* rhombohedral carbonyl sulfide (COS) (space group R3m), at a pressure of 4.5 GPa: DFT-LDA computed minimum direct band gap 3.815 eV
* rhombohedral BaNi<sub>3</sub> (space group R-3m), uniaxial ε_[0001] = +2%, ε<sub>⊥</sub> = 0: DFT (PBEsol) lowest zone-center optical phonon frequency (negative if imaginary) 46.47 cm⁻¹
* orthorhombic TaTiCo<sub>4</sub>Al<sub>4</sub> (space group Cmmm): rVV10+SOC net magnetization 0.53 μB per atom
* tetragonal Cs<sub>2</sub>CdCl<sub>2</sub>Br<sub>2</sub> (space group I4/mmm): PBE0 (remark: without LO-TO splitting) top zone-centre optical mode 191 cm⁻¹
* tetragonal PtPdNi<sub>2</sub>Si<sub>2</sub> (space group P4mm), -1.6% [001] uniaxial strain: OFR2 electronic density of states near the Fermi level (within about 0.2 eV) 0.147 states/eV per atom, energy difference ΔE with respect to the unstrained lattice 2.752 meV/atom, applied uniaxial stress (σ > 0 for tension) -4.350 GPa
* orthorhombic yttrium fluorosulfide (YSF) (space group Pnma), ε<sub>biax</sub> = -3% in the (001) plane, all other strains zero: r2SCAN meta-GGA energy difference ΔE with respect to the unstrained lattice 16.26 meV/atom, direction-averaged in-plane stress σ<sub>ip</sub> (positive for tension) -4.543 GPa
* orthorhombic Ba<sub>2</sub>GaSi<sub>5</sub>In<sub>2</sub> (space group Amm2): DFT (PBEsol) D<sub>calc</sub> 5.222 g/cm3, average nearest-neighbor distance ⟨d<sub>NN</sub>⟩ 2.744 Å, a 6.743 Å, unit-cell edge length b 6.763 Å, cell parameter along the c axis 9.964 Å, avg. distance from Ga to its 4 NNs 2.614 Å
* monoclinic hafnium titanate (HfTiO<sub>4</sub>) (space group P2/c): HSE06+BSE refractive index at 589 nm including excitonic effects 2.315 [experimental value: HfTiO4 (orthorhombic, Pbcn): refractive index = 2.08 (film, at 550 nm, as deposited, XPS Hf:Ti 0.48:0.52)]